Simulation summary

* Ga4TeSe3 (P3m1), neutral Ga-on-Te antisite, 32-atom cell, from the pure elements: rVV10 E_f 1.8 eV
* CuInGeSe4 (I-4), neutral copper antisite on the indium site, 35-atom cell, from the pure elements: PET-OMat-S+D3(BJ) (machine-learned potential) E_f 1.6 eV
* magnesium cadmium zinc oxide (Mg2CdZn2O5) (Cm), neutral cadmium antisite on the zinc site (site 1 of 2), 30-atom cell, from the pure elements: GGA-PBEsol (remark: doubtful: it relaxed to a cell whose proportions differ from the given one's by over 8%) E_f 1.0 eV
* strontium iron cobalt oxide (Sr2FeCoO6) (Fm-3m), neutral cobalt antisite on the iron site, 40-atom cell, from the pure elements: DFT-LDA E_f 1.6 eV
* CaSbAsO6 (P312), neutral Ca interstitial, 27-atom cell, from the pure elements: GGA-PBE (remark: doubtful: it includes the strain energy of another functional's geometry) E_f -0.2 eV
* nickel silicide (Ni2Si) (Fm-3m), neutral interstitial silicon, 24-atom cell, Ni-rich: SevenNet-l3i5 (machine-learned potential) E_f 1.1 eV
* Sc4C3N (Pm-3m), neutral interstitial carbon, 32-atom cell, from the pure elements: GGA-PBEsol (remark: doubtful) E_f -1.1 eV
* scandium indium nitride (Sc5InN6) (P-3m1), neutral indium antisite on the scandium site (site 3 of 3), 36-atom cell, from the pure elements: DFT-LDA (remark: doubtful: it includes the strain energy of another functional's geometry) E_f 4.7 eV
* magnesium tin oxide (MgSnO2) (Pm), neutral magnesium vacancy (site 1 of 3), 24-atom cell, from the pure elements: SevenNet-l3i5 (machine-learned potential) (remark: doubtful: it includes the strain energy of another functional's geometry) E_f 4.0 eV
* SnS2, neutral Sn vacancy in a sheet, 36-atom cell, Sn-rich: MACE-MPA-0 (machine-learned potential) E_f 3.6 eV
* CsVBr3 (P63/mmc), neutral Cs vacancy, 30-atom cell, from the pure elements: MACE-MPA-0 (machine-learned potential) (remark: not the ground state) E_f 2.3 eV
* lithium silver fluoride (Li4AgF5) (C2/m), neutral lithium vacancy (5-fold site), 30-atom cell, from the pure elements: GGA-PBEsol E_f 4.9 eV
* Pt7PdGeSi7 (Pm), neutral platinum vacancy (site 1 of 7), 32-atom cell, from the pure elements: r²SCAN (remark: doubtful: it includes the strain energy of another functional's geometry) E_f 2.0 eV
* Hf2SnSiO8 (I-4m2), neutral silicon vacancy, 48-atom cell, from the pure elements: PET-OMat-S (machine-learned potential) E_f 13.4 eV
* Li2TaNbO6 (R3), neutral Nb vacancy, 40-atom cell, from the pure elements: PET-OMat-S (machine-learned potential) E_f 16.4 eV
* gallium aluminum antimonide (GaAl2Sb3) (P3m1), neutral aluminum vacancy (site 2 of 2), 24-atom cell, from the pure elements: r²SCAN (remark: doubtful) E_f 2.6 eV
* hafnium tin selenide (HfSn2Se6) (C2/m), neutral copper at an interstitial site, 27-atom cell, from the pure elements: LAK (remark: doubtful: it includes the strain energy of another functional's geometry) E_f 0.5 eV
* Sb2Te3 (Immm), neutral Sb vacancy (site 2 of 2), 30-atom cell, Te-rich: GGA-PBEsol E_f 0.0 eV
* InGa3As4 (P-43m), neutral As interstitial, 32-atom cell, from the pure elements: DFT-LDA (remark: doubtful: it includes the strain energy of another functional's geometry) E_f 2.7 eV
* hafnium tantalum carbide (HfTa2C3) (P-3m1), neutral tantalum vacancy, 24-atom cell, from the pure elements: GGA-PBEsol E_f 5.9 eV
* WVS2Se2 (P3m1), neutral tungsten vacancy, 24-atom cell, from the pure elements: vdW-DF-cx (remark: doubtful: it includes the strain energy of another functional's geometry) E_f 5.2 eV
* ruthenium iridium oxide (RuIrO4) (P-421m), neutral ruthenium antisite on the iridium site, 24-atom cell, from the pure elements: TPSS (remark: doubtful: it includes the strain energy of another functional's geometry) E_f -0.8 eV
* zirconium tantalum carbide (ZrTaC2) (R-3m), neutral tantalum vacancy, 28-atom cell, from the pure elements: PET-MAD-S 1.6 (machine-learned potential) E_f 6.4 eV
* 6R-TaS2 (R3m), neutral sulfur vacancy (site 1 of 4), 24-atom cell, Ta-rich: rVV10 E_f 1.7 eV